Simulation summary

BiLaCaSrO6 (space group P2_1)
functional: r2SCANh
net magnetic moment μ: 0.00 Bohr magnetons per atom

CdPtCa (space group Pnma)
functional: the Boltzmann equation for a metal (r2SCAN, scaled by Ziman's formula, with PBEsol's spin-orbit correction)
phonon-limited resistivity at 77 K from the Ziman formula (r2SCAN, including any spin-orbit correction): 2.88 μΩ cm

BaIn2Sb4 (space group Pnma), temperature: 600, bands: hse06, carriers: holes, doping: 19
functional: phonons at Γ and the response to a field (r2SCAN)
relative permittivity ε_r (static, AMSET input): 34.3
effective phonon energy for polar optical scattering: 14 meV

Ba3Si4P6 (space group P21/m), (10-1) surface
functional: r2SCAN+rVV10
E_surf: 0.73 J m⁻²